{"formula": "Fe1 O6 Ra1 Te1", "sg": "P312", "case": "F_i⁰ center, 27-atom supercell", "xc": "DFT (r2SCAN)", "maximum host-atom displacement [Å]": 0.204}
{"formula": "WVS3Se", "sg": "P3m1", "case": "neutral Se interstitial, 36-atom cell", "xc": "r2SCAN+D3(BJ)", "maximum host-atom displacement [Å]": 0.776}
{"formula": "Ga4 Pt6 Sr1", "sg": "P-6m2", "case": "C_i⁰ center, 33-atom supercell", "xc": "DFT (r2SCAN)", "maximum host-atom displacement [Å]": 0.311}
{"formula": "Zr4NbN4", "sg": "I4/m", "case": "neutral Zr interstitial, 36-atom cell", "xc": "DFT (r2SCAN)", "maximum host-atom displacement [Å]": 1.846}
{"formula": "As1 Ba1 Cu1 S4", "sg": "I-4", "case": "S_i⁰ center, 28-atom supercell", "xc": "DFT (r2SCAN)", "maximum host-atom displacement [Å]": 1.762}
{"formula": "Al1 Ba2 O6 W1", "sg": "I4/mmm", "case": "O_i⁰ center, 30-atom supercell", "xc": "DFT (r2SCAN)", "maximum host-atom displacement [Å]": 0.436}
{"formula": "Bi1 F1 S1", "sg": "P6_3mc", "case": "S_i⁰ center, 24-atom supercell", "xc": "DFT (r2SCAN)", "remark": "doubtful: the cells may differ in a second way, such as a distortion that only some of them made, so their differences needn't come from the stated change", "maximum host-atom displacement [Å]": 2.132}
{"formula": "B2 Fe2 Hf1", "sg": "I4/mmm", "case": "Vac_B⁰ center, 40-atom supercell", "xc": "DFT (r2SCAN)", "maximum host-atom displacement [Å]": 0.157}